Calculated properties

1. La4Sr2P3O2 (space group I4/mmm, No. 139): r2SCAN+rVV10 shear modulus 36.4 GPa, Young's modulus 93.5 GPa, Poisson ratio 0.29, density 5.18 g/cm³, hydrostatic bulk modulus 72.7 GPa, universal anisotropy index 0.22
2. Ba4Se3S (space group Cmmm): r2SCAN+rVV10 shear modulus 24.3 GPa, Young's modulus 61.1 GPa, Poisson ratio 0.26, density 4.82 g/cm³, hydrostatic bulk modulus 42.0 GPa, universal anisotropy index 1.1